Calculated properties

SevenNet-l3i5 (machine-learned potential) predicts that N substituting for O (6-fold site) in hexagonal La2O3 [P-3m1] (under +1% of biaxial strain in the (0001) plane, 1 in 18) has an energy of substitution of 5.02 eV.

r²SCAN gives Bi replacing Sn (BiSn) (site 2 of 2) in PbSn2O3 (lead tin oxide) [P21/m] (1 in 8) (remark: doubtful: it includes the strain energy of another functional's geometry) an energy of substitution of 1.60 eV.

r2SCAN+SOC predicts that N replacing S (NS) in stannite Cu2CdSnS4 (1 in 16) (remark: doubtful: it includes the strain energy of another functional's geometry) has an energy of substitution of 2.57 eV.

r²SCAN predicts that Ru replacing Co (RuCo) in RhCo intermetallic [P-6m2] (1 in 18) (remark: doubtful: it includes the strain energy of another functional's geometry) has an energy of substitution of 0.50 eV.

PET-OMat-S (machine-learned potential) gives Ni substituting for Al (next to 1 As and 3 P) in Ga3Al2P3As2 [Cm] (1 in 6) an energy of substitution of 2.04 eV.

PBEsol+D3(BJ) predicts that Al substituting for Sn in rutile SnO2 [P42/mnm] (1 in 8) (remark: doubtful: it includes the strain energy of another functional's geometry) has an energy of substitution of -1.42 eV.

GGA-PBEsol predicts that Si replacing Al (SiAl) in In2AlAs2Sb [P3m1] (1 in 4) has an energy of substitution of 1.43 eV.

GGA-PBE gives Nb substituting for W in WReO6 [Fm-3m] (1 in 4) (remark: doubtful) an energy of substitution of -0.97 eV.